DFT-r2SCAN predicts that V_Cs^{0} in Cs2MgPb [Cmcm] (32-atom supercell) has a mean outward displacement of first-shell atoms from the defect site of -0.079 Å and a maximum change in position of a host atom of 0.532 Å.
MS-B86bl gives the (110) surface of In5S7 [C2/m] (3.6 Å film) a near-Fermi-level density of states (DOS, window half-width ≈ 0.2 eV) of 0.408 states/eV per atom.
B1WC gives InGa3Al4SbAs7 [P1] (remark: doubtful: it includes the strain energy of another functional's geometry) an enthalpy of mixing ΔH_mix from the C2 end members InGa3Al4As8 and InGa3Al4Sb8 of 16.31 meV/atom.
DFT-r2SCAN predicts that MoZr3O8 [C222] has an average volume per atom of 14.0 A^3/atom.
DFT (LDA) gives P_N in Na5MoNO4 [Cmcm] (1 of 4 replaced) (remark: doubtful: it includes the strain energy of another functional's geometry) a ΔE_sub of 1.24 eV.
HISS+SOC predicts that the (110) NaLi2Sb surface [Fm-3m] (t_film = 7.2 Å) has a calculated direct band gap of 1.021 eV.
GAM predicts that Ti2MnPt2PdAl2 [P-4m2] has a near-Fermi-level density of states (DOS, window half-width ≈ 0.4 eV) of 0.579 states/eV per atom.
HSE12s predicts that V12Al3Ge [Pmmm] (remark: doubtful: the cell isn't fully relaxed) has a near-Fermi-level density of states (DOS, window half-width ≈ 0.4 eV) of 0.808 states/eV per atom.
DFT-HSE06 predicts that the (110) surface of HfPdAgIn [F-43m] (4.7 Å film) has a calculated VBM–CBM gap of 0.00 eV.
DFT (LDA) gives Sb_Se (site 1 of 3) in W2SSe3 [Pmm2] (1 of 12 replaced) (remark: doubtful: it includes the strain energy of another functional's geometry) a ΔE_sub of 2.20 eV.
AM05 predicts that a two-dimensional (2D) nanosheet of TeSe2 has an E_vac − E_VBM of 5.68 eV.
r²SCAN+rVV10 gives Cu_Ga in Y2GaSi2 [P4/mbm] (1 of 6 replaced) (remark: doubtful) a ΔE_sub of 0.16 eV.
DFT (LDA) gives the (101) HfCuGeSi surface [P4/nmm] (t_film = 10.3 Å) a vacuum work function of 5.05 eV.
optB88-vdW gives Ca2PF [Pmmn] an average volume per atom of 21.4 A^3/atom.
r²SCAN+rVV10 gives Mn_Co (next to 4 B, 2 Co and 9 Ni) in FeCo4Ni3B4 [Amm2] (1 of 12 replaced) (remark: doubtful: it includes the strain energy of another functional's geometry) a ΔE_sub of -0.44 eV.
PET-MAD-S 1.6+D3(BJ) (machine-learned potential) predicts that S substituting for As (next to 2 Al and 2 Ga) in Ga3AlAs4 [P-4m2] (1 in 16) has a ΔE_sub of -0.49 eV.
DFT-r2SCAN predicts that Sr2ZnGa3Al4 [P-4m2] has a lattice parameter a of 4.368 Å and a c-axis lattice parameter of 10.99 Å.
PET-OMAD-S (machine-learned potential) predicts that AgSn2Bi [P2_1/m] has a ΔH_f of 0.03 eV/atom.
DFT-HSE06 predicts that the (100) SrMgZn2F8 surface [Cmmm] (t_film = 10.1 Å) has an E_surf of 0.56 J m-2.
WC predicts that the (110) Sc2SiSe surface [Cmcm] (t_film = 7.6 Å) has a near-Fermi-level density of states (DOS, window half-width ≈ 0.2 eV) of 0.793 states/eV per atom.
DFT-PBEsol gives Ne_i^{0} in Ca2ScPt7P3 [I-4m2] (26-atom host supercell, chemical potentials taken from the elemental phases) a defect formation enthalpy ΔH_f of 2.69 eV.
HISS predicts that P substituting for S (site 5 of 6) in HfZrPtS6 [P3m1] (1 in 24) has a calculated max. energy gap near E_F of 1.014 eV, a calculated E_gap (HOMO-LUMO) of 1.014 eV, a net magnetic moment of the simulation cell (spin only) of 1 Bohr magnetons and a largest local magnetic moment (spin contribution) of 0.329 Bohr magnetons.
HSEsol+SOC predicts that Ni2AlSiGe2 [P1] has a near-Fermi-level density of states (DOS, window half-width ≈ 0.4 eV) of 0.184 states/eV per atom.
DFT (LDA) gives MnAgCuAl [F-43m] a largest local magnetic moment (spin contribution) of 3.335 Bohr magnetons, a magnetocrystalline anisotropy energy (MAE, easy axis positive) of 0.000 meV/atom, a MCA energy density (+ easy axis, − easy plane) of 0.000 MJ/m³ and a M_orb for the most magnetic atomic species of 0.009 Bohr magnetons.
DFT-r2SCAN gives V_Fe^{0} in FeNbF6 [Fm-3m] (32-atom supercell) (remark: doubtful: the run may have ended in a false, metastable or unconverged electronic or spin state) a near-Fermi-level density of states (DOS, window half-width ≈ 0.4 eV) of 0.335 states/eV per atom and a spin polarization around the Fermi energy of -99.98 %.
DFT-r2SCAN predicts that In3Al2Ga2P2As5 [Cm] has a ΔH_f of -0.47 eV/atom.
mBEEF predicts that the (100) La2Pd2Te surface [P4/mbm] (t_film = 3.9 Å) (remark: doubtful: it includes the strain energy of another functional's geometry) has an E_surf of 0.83 J m-2.
r²SCAN+SOC predicts that the (110) surface of TiTaWAl [F-43m] (6.7 Å film) has an E_surf of 2.45 J m-2.
DFT-HSE06 gives the (111) Mg6In2N surface [Fm-3m] (t_film = 15.3 Å) a near-Fermi-level density of states (DOS, window half-width ≈ 0.2 eV) of 0.366 states/eV per atom.
SOGGA gives Ir4CuAl5 [P4/mmm] a near-Fermi-level density of states (DOS, window half-width ≈ 0.2 eV) of 0.198 states/eV per atom.
vdW-DF3-opt1 gives Ba6Mg2In [Fmmm] (remark: doubtful: it includes the strain energy of another functional's geometry) a ΔH_f of -0.15 eV/atom.
DFT-PBEsol gives a two-dimensional (2D) nanosheet of CuBi a near-Fermi-level density of states (DOS, window half-width ≈ 0.4 eV) of 0.339 states/eV per atom.